DFT results

* 4H-SiC (P63mc) with Cd on 1.56% of the C sites (7.6×10²⁰ cm⁻³), periodic array of neutral dopants, site beside 4 Si (hexagonal), at the undoped r2SCAN lattice, site symmetry 3m, no spin-orbit coupling: TASK on r2SCAN geometries (remark: not checked against measurements) fraction of the conduction band edge state on cadmium 3.8 %, conduction band edge spin splitting (minority minus majority) 0.045 eV